(111) AlTa3N4 surface (space group Pm-3m, cubic), terminated by AlTa3 over 4 N by r2SCAN => work function 4.4 eV
(100) cementite-type Co3C surface, terminated by Co over C by r2SCAN => outer atoms move out from slab middle (Co) -0.16 Å
ordered Hf0.5Zr0.5O2 (space group Pc, monoclinic), Va_O–Va_O pair, chemically ordered alloy by HSE06 => transition level above valence band (+4/+2) 3.67 eV, transition level below conduction band (+4/+2) 1.91 eV, transition level above valence band (+2/+1) 3.82 eV, transition level below conduction band (+2/+1) 1.76 eV, transition level above valence band (+1/0) 3.90 eV, transition level below conduction band (+1/0) 1.68 eV
Cu2InAlSe4 (space group I-42m), In vacancy, in the growth that favours it most by r2SCAN with HSE06 band edges (remark: further charges may be stable) => formation energy with Fermi level at valence band top (charge +1) 2.57 eV, formation energy with Fermi level at valence band top (charge -1) 2.78 eV, formation energy with Fermi level at valence band top (charge -2) 3.18 eV, formation energy with Fermi level at valence band top (charge -3) 4.01 eV
(100) VWO4 surface (space group I41md, tetragonal), terminated by O over VWO2 by r2SCAN+U => tensile surface stress averaged over directions 2.2 N/m
calcite (CaCO3), (0001) slab, terminated by a half-occupied layer of Ca over CO3, from the bulk band edges by r2SCAN => electron affinity 0.0 eV
(001) CaAl2O4 surface (space group P21/m, monoclinic), terminated by Ca over 2 O, from the bulk band edges by r2SCAN => ionization energy 3.1 eV
B2 ScZn (space group Pm-3m, cubic), neutral point defect Va_Zn, Zn-rich conditions by r2SCAN => formation energy 1.8 eV